Within DFT-r2SCAN, Rb3DyF6 (Fm-3m) is found to have a crystal density of 4.04 g/cm^3 and an energy above the convex hull of competing phases of 57 meV atom⁻¹.

Within r2SCAN+rVV10, MnNiPbBi (P3m1, no. 156) is found to have a heat of formation of 0.02 eV atom⁻¹.

Ba$_2$ZrReO$_6$ (Fm-3m, no. 225) was studied in PBE0, where its theoretical band-gap energy equals 2.22 eV.

WNiIr$_2$ (P4/mmm, no. 123) was studied in DFT-r2SCAN, where its maximum local magnetic moment equals 0.24 Bohr magnetons, its spontaneous magnetization equals 0.08 T, its magnitude of the spin polarisation P at the Fermi energy equals 25 % and its FM stabilisation energy against the most favourable competing order equals 2 meV per magnetic atom.

Within r2SCAN+rVV10, Li$_2$PtO$_6$H$_6$ (P-31m, no. 162) is found to have a crystal density of 5.23 g/cm^3, an energy above the convex hull of competing phases of 122 meV atom⁻¹ and an atomisation energy per atom of 3.84 eV atom⁻¹.

Within DFT-r2SCAN, LiBa$_2$CuF$_6$ (Fm-3m, no. 225) is found to have a heat of formation of -3.30 eV atom⁻¹.

Co$_3$Pt$_2$O$_{10}$H$_4$ (P-1, no. 2) was studied in the learned potential PET-OMATPES, at its own relaxed structure and not DFT's, where its V$_0$ (MLIP-relaxed structure) equals 9.24 Å^3/atom, its ML-potential energy of formation for structures optimised with the same potential equals -0.972 eV atom⁻¹ and its ΔE$_{MLIP}$ vs. competing phases (all phases MLIP-relaxed) equals 54 meV atom⁻¹.

Within DFT-r2SCAN, YMnFeO$_4$ (P2/m, no. 10) is found to have a heat of formation of -2.55 eV atom⁻¹.

Cu$_3$O$_4$ (C2/m, no. 12) was studied in DFT-r2SCAN, where its crystal density equals 5.83 g/cm^3, its atomisation energy per atom equals 3.91 eV atom⁻¹ and its electronic DOS g(E$_F$) equals 0.243 per eV per atom.

Within DFT-PBEsol, CsNa2Pb2Cl7 (I4/mmm) is found to have a heat of formation of -1.54 eV atom⁻¹.

Rh2IrSi2 (P-3m1) (no spin) was studied in DFT-PBE, where its theoretical band-gap energy equals 0.00 eV.

Within DFT-r2SCAN, TmScTeS$_2$ (Pmmn, no. 59) (remark: 4f moments left out) is found to have a net spin moment of 0.00 Bohr magnetons per atom.

Within optB86b-vdW, YBiTe$_3$ (R3m, no. 160) is found to have a heat of formation of -0.82 eV atom⁻¹.

TaOF3 (I-4) was studied in DFT-r2SCAN, where its net spin moment equals 0.00 Bohr magnetons per atom.

Within DFT-HSE06, cesium strontium bromide (Cmcm, no. 63) is found to have a theoretical lowest direct bandgap of 5.78 eV.

Within r2SCAN+U, RbTiF5 (P4/mmm) is found to have a volume per atom of 17.8 Å^3/atom.

Cr2SiB2 (P63/mmc) was studied in DFT-r2SCAN, where its crystal density equals 5.28 g/cm^3, its energy above the convex hull of competing phases equals 75 meV atom⁻¹, its atomisation energy per atom equals 5.08 eV atom⁻¹ and its electronic DOS g(E$_F$) equals 0.43 per eV per atom.

SrZnAsH (P3m1, no. 156) was studied in DFT-r2SCAN, where its heat of formation equals -0.85 eV atom⁻¹.

LiLuO$_2$ (Cm, no. 8) was studied in DFT-r2SCAN, where its volume per atom equals 11.8 Å^3/atom.

Gd$_2$FeIr$_3$ (R-3m, no. 166) was studied in DFT-PBE, where its maximum local magnetic moment equals 7.02 Bohr magnetons, its spontaneous magnetization equals 1.27 T, its magnitude of the spin polarisation P at the Fermi energy equals 4 % and its FM stabilisation energy against the most favourable competing order equals -39 meV per magnetic atom.

Within DFT-r2SCAN, BaZn (Pm-3m) is found to have a theoretical band-gap energy of 0.00 eV.

BaCrRuH$_6$ (I4$_1$md, no. 109) was studied in DFT-r2SCAN, where its crystal density equals 4.54 g/cm^3, its atomisation energy per atom equals 3.14 eV atom⁻¹ and its electronic DOS g(E$_F$) equals 0.158 per eV per atom.

NbSeBr (R3m, no. 160) was studied in DFT-r2SCAN (remark: the magnetic order is undecided), where its net spin moment equals 0.17 Bohr magnetons per atom.

Mg$_2$AsN$_3$ (Cc, no. 9) was studied in DFT-HSE06, where its theoretical lowest direct bandgap equals 3.58 eV and its crystal density equals 3.88 g/cm^3.